Computed values

* PbAl2ZrO6 in R32: PW91 average electron effective mass 2.06 m₀
* CsBr in Pm-3m, on the lattice of TlBr: WC average electron effective mass 0.45 m₀
* alpha-cesium chloride: optB88-vdW average electron effective mass 0.34 m₀
* M'-type yttrium tantalate, +2% biaxial strain in the (010) plane: LDA (remark: doubtful: the result may have an error that comes from the set-up or the analysis) average electron effective mass 1.75 m₀
* BiSbSTe2 in R3m, +2.4% biaxial strain in the (0001) plane: LDA average electron effective mass 0.32 m₀
* W2SSe3 in P3m1: r2SCAN average electron effective mass 0.47 m₀
* barium monoferrite (BaFe2S4), +0.8% biaxial strain in the (001) plane: PBE average electron effective mass 4.14 m₀
* 1T-HfSe2 in P-3m1, +0.5% biaxial strain in the (0001) plane: PBE+D3(BJ) (remark: doubtful: the gap is so narrow that the bands may be inverted) average electron effective mass 0.42 m₀
* Li9P2N in R-3m, -3% biaxial strain in the (10-10) plane: optB86b-vdW average electron effective mass 0.36 m₀
* Ge3Si3N8 in Imm2, +1.5% biaxial strain in the (001) plane: LDA average electron effective mass 0.37 m₀
* Al3B4N7 in Cm, at 4 GPa: r2SCAN+rVV10 average electron effective mass 0.55 m₀
* InAlGa2S6 in Cm: PBEsol average electron effective mass 0.17 m₀
* RbLiTa2O6 in Fm-3m, at 5 GPa: AM05 average electron effective mass 0.38 m₀
* BiIn2GaSe6 in R3, +5.4% shear strain between [11-20] and [0001]: PBE average electron effective mass 0.24 m₀
* WMoSSe3 in Cm, -2.4% biaxial strain in the (100) plane, other dimensions held: GFN1-xTB (tight binding) (remark: doubtful) average electron effective mass 0.65 m₀
* K3Cl2Br in P-3m1: PBE average electron effective mass 0.38 m₀